{"compound": "the product complex of the gas-phase reaction Hf(CH3)2Cp2 + SiH(OSiH3)3 → Hf(Si(OSiH3)3)(CH3)2Cp + CpH", "system": "singlet; second reactant: a molecular model of a hydride; surface modeled: silica", "method": "PBE0-D3(BJ)//ωB97X-D3(BJ)", "remark": "not checked against measurements", "enthalpy relative to the separated reactants at 298 K [kJ mol⁻¹]": 171.0}
{"compound": "bare RuAl (110) substrate", "system": "I atom (bonded to 2 Ru and Al of the surface) of reacted TiI4 (split into I3Ti (on Al and Ru) and I (on Al and Ru)), coverage 1.00 per nm²", "method": "r2SCAN+rVV10", "remark": "other products may be lower", "bond length between adsorbate I and surface Ru [Å]": 2.80, "bond length between adsorbate I and surface Al [Å]": 2.82, "height h above the top non-H atom of the adsorbate-free slab [Å]": 2.3}
{"compound": "adsorbed CH2CHCH on Si–Ti-terminated C54-TiSi2(131) (lattice constants ordered a < b < c)", "method": "r2SCAN+rVV10//rev-vdW-DF2", "remark": "the same calculation in rev-vdW-DF2 missed its lab check", "formation energy with CH4(g) and H2(g) as reference states [eV]": 2.35}
{"compound": "Σ13 (320)[001] symmetric tilt grain boundary in rock-salt TiC", "method": "RPBE", "remark": "not checked against measurements", "σ_GB (grain boundary energy) [J/m2]": 2.184}
{"compound": "O atom adsorbed on Ir(211) at an O precoverage of 7.7 nm⁻²", "system": "1.82 nm² cell", "method": "RPBE//rev-vdW-DF2", "remark": "the same calculation in rev-vdW-DF2 missed its lab check on clean surfaces; the clean surface's cell may differ in width", "adsorption energy difference from the bare surface (positive if weaker) [eV]": 1.44}
{"compound": "a-SiO2 (4.1 OH/nm²)", "system": "reaction O-[C3H9Si]* + ZrCl4 → O-ZrCl3* + [C3H9Si]Cl at a full inhibitor layer of (dimethylamino)trimethylsilane (bound by SiMe3(NMe2) + H* → SiC3H9* + C2H7N; 2.8 per nm²), 1.45 nm² cell, gas at 10 Pa", "method": "transition-state theory on r2SCAN+rVV10", "remark": "not checked against measurements; one patch of a glass that a learned potential made; the slab has a lower form; with estimated vibrations", "log10 of the frequency factor for reaction of the adsorbed molecule in s⁻¹ at 250 °C": 11.1, "lg(k/s⁻¹) for the reaction starting from the adsorbed state, 250 °C": -4.9}
{"compound": "AlN(10-10), with one NH2 on each top Al and one H on each top N", "system": "reaction N-AlMe2* + H → N-AlMe(CH2)* + H2 (hydrogen abstraction by a radical; following N-H* + AlMe3 → N-AlMe2* + CH4; the grafted Al is bonded to one N and one NH2 of the surface), 0.93 nm² cell", "method": "r2SCAN+rVV10", "remark": "charges from the smooth valence density", "atoms-in-molecules (Bader) charge on the reacting carbon in the activated complex [e]": -0.70}
{"compound": "gas-phase reaction SeMe(OSiMe3) → SeMe + OSiMe3", "method": "a collision-limit estimate on PBE0-D3(BJ)", "remark": "not checked against measurements", "common logarithm of an upper bound on the high-pressure-limit rate constant in s⁻¹ at 200 °C": -10.4, "common logarithm of an upper bound on the high-pressure-limit rate constant in s⁻¹ at 300 °C": -5.3, "common logarithm of an upper bound on the high-pressure-limit rate constant in s⁻¹ at 400 °C": -1.8}
{"compound": "gas-phase dissociative ionization e⁻ + YMe2(OH) → YMe(OH) + CH3⁺ + 2 e⁻", "method": "CCSD(T)//ωB97X-D3(BJ)", "remark": "not checked against measurements", "thermochemical threshold at 0 K [eV]": 12.58}
{"compound": "the reaction Cu(iPr-amd)* → Cu* + iPr-amd* on Al-terminated θ-CuAl2(001) precovered with 15.9 Al per nm²", "system": "1.83 nm² cell, iPr-amd: N,N'-diisopropylacetamidinate", "method": "rev-vdW-DF2", "remark": "the barrier may be too high, as the path starts above the reactants' lowest state; the saddle has no imaginary mode on a rigid slab", "stretched Cu-N bond length in the TS geometry (bond breaking) [Å]": 2.49, "zero-point energy correction to the forward activation energy [eV]": -0.04}
{"compound": "antipolar Pbca phase of Hf0.5Zr0.5O2 with 6.25% of the cations replaced by Gd, another 6.25% by Sc and 3.12% of the O atoms removed for charge compensation", "system": "stress-free, one quasi-random Hf14Zr14Gd2Sc2O62 cell", "method": "HSE06 on r2SCAN+rVV10 geometries", "remark": "not checked against measurements; the polar phase is strongly distorted; 4f levels left out", "highest occupied level relative to that of the polar Pca2_1 phase, aligned at the anions [eV]": -0.05, "conduction-band-minimum shift from the polar Pca21 phase's value, anion-aligned [eV]": -0.19}
{"compound": "niobium disilicide (NbSi2)", "space_group": "P6222, No. 180", "system": "off-center N on the Nb site", "method": "r²SCAN", "relaxation volume V_rel calculated with a supercell of 243 lattice sites [Å3]": 0.9, "d_min(defect–Si) [Å]": 1.72, "Δr(N), displacement of the defect atom from the site centre [Å]": 1.44, "Bader net charge of the nitrogen atom forming the defect [e]": -2.12}
{"compound": "monoclinic ZrO2", "space_group": "P21/c", "system": "vacancy of O next to a vacancy of Zr, charge -3, spin 1/2, on the O site with 3 Zr at a mean 2.09 Å, about C1 symmetry, nucleus: O with 4 Zr at 2.11 to 2.30 Å, 2.11 Å from the atom with the most spin", "method": "HSE", "¹⁷O hyperfine coupling (A_xx + A_yy + A_zz)/3 [MHz]": -3.48, "¹⁷O axial hyperfine parameter b with A∥ = a + 2b [MHz]": -1.86, "¹⁷O quadrupole coupling constant [MHz]": -0.86, "asymmetry parameter of the electric-field-gradient (EFG) tensor": 0.71, "spin-up minus spin-down electron count in the atom's Voronoi cell [electrons]": 0.013, "integrated p spin density inside the atomic PAW sphere [electrons]": 0.005}
{"compound": "gas-phase ion-pair formation e⁻ + GeMe3(NH2) → GeMe2(NH2)⁺ + CH3⁻ + e⁻", "method": "PBE0-D3(BJ)//ωB97X-D3(BJ)", "remark": "not checked against measurements", "thermochemical threshold at 0 K [eV]": 9.25}
{"compound": "Mo(N(CH3)2)4 adsorbed on Si-terminated tetragonal MoSi2(112) precovered with 3.6 N(CH3)2 per nm²", "system": "1.65 nm² cell", "method": "rev-vdW-DF2", "remark": "this method missed its lab check on clean surfaces; an adsorbed state may be short-lived; it binds differently on the clean surface", "adsorption energy difference from the bare surface (positive if weaker) [eV]": 0.97}
{"compound": "gaseous FeBr2", "system": "name: iron dibromide", "method": "ωB97M-V//ωB97X-D3(BJ)", "Fe 3d character of the vertically ionized orbital [%]": 100, "r_rms of the orbital vacated on vertical ionisation [Å]": 0.7}
{"compound": "4H-SiC", "space_group": "P63mc", "system": "O on C's site, 4H polytype, charge +1, spin 1/2, on the hexagonal site of C, about Cs symmetry, nucleus: Si with 4 C at 1.87 to 1.89 Å, 2.89 Å from the atom with the most spin, mean of 2 alike", "method": "HSE", "spin-up minus spin-down electron count in the atom's Voronoi cell [electrons]": 0.028, "N_s↑ − N_s↓ in the atom's PAW sphere [electrons]": 0.004, "integrated p spin density inside the atomic PAW sphere [electrons]": 0.004, "integrated d spin density inside the atomic PAW sphere [electrons]": 0.006}
{"compound": "clean (100) surface of silicon with p(2×2) ordering of buckled dimers", "system": "Cl atom (in Cl2HSi; bonded to Si; one of 2 alike) of reacted SiHCl3 (split into Cl2HSi (on Si) and Cl (on Si)), coverage 0.85 per nm²", "method": "PBEsol ΔSCF on r2SCAN+rVV10 geometries", "remark": "its lab check passed, but had no case like this; other products may be lower", "binding energy E_b of the chlorine 2p3/2 level with respect to the vacuum level of the surface without adsorbates (calibrated to one measured line) [eV]": 204.72}
{"compound": "ScNiC2", "space_group": "P4/nmm", "method": "r²SCAN", "lattice parameter a [Å]": 3.347, "lattice constant c [Å]": 7.253}
{"compound": "nitrogen substituting for oxygen in amorphous indium gallium zinc oxide (In:Ga:Zn = 2:2:1)", "system": "at an O site originally bonded to Ga at 1.83 Å, Zn at 1.99 Å, In at 2.18 Å", "method": "HISS", "remark": "a learned potential made the glass; not checked against measurements, and a related check on crystals missed; a single hole may be bound too weakly; one site in one model", "correlation energy U [eV]": 0.33}
{"compound": "am-InGaZnO4", "system": "O atom (bonded to 1 In, 1 Ga and 1 Zn; 3.60 Å from the defect) at an O vacancy holding one H (charge -1; as H on metal; the missing O was bonded to 1 In, 2 Ga and 1 Zn; nearest metals Zn at 1.8 Å, Ga at 2.2 Å, Ga at 2.4 Å, In at 2.5 Å and Ga at 2.9 Å)", "method": "r²SCAN", "remark": "such values missed their lab check; a learned potential made the glass; it may ionize in a larger cell; metals trap two of the electrons, and in HSE06 such forms are almost never as stable as charge +1; includes a lasting rearrangement of the glass", "¹⁷O QCC (C_Q) [MHz]": 5.80, "EFG tensor asymmetry": 0.25}
{"compound": "(41-51) twinning boundary in Ru (hcp)", "method": "r²SCAN", "d_min(Ru-Ru) [Å]": 2.31}
{"compound": "I⁺ production in the gas phase through e⁻ + IBr → I⁺ + Br + 2e⁻", "method": "PBE0-D3(BJ)//ωB97X-D3(BJ)", "remark": "not checked against measurements", "thermochemical threshold at 0 K [eV]": 12.16}
{"compound": "gas-phase dissociative ionization e⁻ + Ni(OMe) → Ni⁺ + OCH3 + 2 e⁻", "method": "CCSD(T)//ωB97X-D3(BJ)", "remark": "not checked against measurements; spin-contaminated", "thermochemical threshold at 0 K [eV]": 10.47}
{"compound": "Si0.5Ge0.5(100)-(2×1), with one H on each dimer atom", "system": "reaction Si-H* + SiH3Me → Si-SiH2Me* + H2 (SiH3Me = methylsilane), 1.22 nm² cell, gas at 10 Pa", "method": "transition-state theory on ωB97M-V//r2SCAN+rVV10", "remark": "r2SCAN+rVV10 missed its lab check on sticking probabilities; one random arrangement of the alloy; other bonds change too; with estimated vibrations", "lg(k/s⁻¹) for the reaction starting from the adsorbed state, 250 °C": -12.5}
{"compound": "COOH* dissociation to CO* + OH* on Mo3Si(110)-Si", "method": "optB88-vdW//rev-vdW-DF2", "remark": "not checked against measurements", "surface reaction energy ΔE, each adsorbate in its own cell [eV]": -1.19}
{"compound": "NH2/NH-terminated amorphous Si3N4 (4.3 NH2/nm², 4.3 NH/nm²)", "system": "Ge2H6 adsorbed, 1.16 nm² cell", "method": "HSE06-D3(BJ)//r2SCAN+rVV10", "remark": "not checked against measurements; one patch of a glass that a learned potential made; the slab has a lower form", "non-dissociative adsorption energy (negative if bound) [eV]": -0.66}
{"compound": "gaseous nHexNH2⁺", "system": "doublet, cation of: hexylamine", "method": "ωB97X-D3(BJ)", "max Hirshfeld ρ_spin on one CH2 group": 0.14, "Hirshfeld group spin population ρ_spin(NH2)": 0.67}
{"compound": "wurtzite AlN with 8.33% Sc on the cation sublattice", "system": "(0001) film at -2% biaxial strain, one quasi-random Al44Sc4N48 cell, single domain", "method": "r²SCAN", "remark": "not checked against measurements", "effective thin-film piezoelectric coefficient d33,f (substrate-clamped, along the surface normal) [pm/V]": 3.27}
{"compound": "hexagonal lanthanum(III) oxide", "space_group": "P-3m1, No. 164", "system": "La-site Nb (Nb_La)", "method": "r2SCAN with HSE06 band edges", "remark": "less sure for a partly filled d or f shell; r2SCAN misplaces the host's 4f levels; a charge may not be stable; the host's gap may be too narrow", "(+/0) thermodynamic transition level above the valence band edge [eV]": 4.28, "(+/0) thermodynamic transition level below the conduction band edge [eV]": 1.00, "(0/−) thermodynamic transition level above the valence band edge [eV]": 4.31, "(0/−) thermodynamic transition level below the conduction band edge [eV]": 0.98}
{"compound": "bare Mo(110) substrate", "system": "ordered monolayer of the alcohol C12H26O (R-OH → RO* + ½ H2, R = dodecyl), 4.77 molecules per nm², 1 per cell", "method": "rev-vdW-DF2", "remark": "this kind of calculation missed its lab check; such tilts were far too large", "polar angle of the tail axis measured from the substrate normal [°]": 33}
{"compound": "TiN(111) slab capped by a complete layer of NH in place of the next N plane", "system": "Cl atom (in Cl3Hf; bonded to Hf; accepting an H bond from N; one of 3 alike) of the adsorbed product of the step N-H* + HfCl4 → N-HfCl3* + HCl, coverage 1.08 per nm²", "method": "r2SCAN+rVV10", "remark": "an idealized termination; the product may have lower forms", "d_Cl-Hf [Å]": 2.41, "r(H···A) as hydrogen-bond acceptor from N–H [Å]": 2.24, "height h above the top non-H atom of the adsorbate-free slab [Å]": 2.9}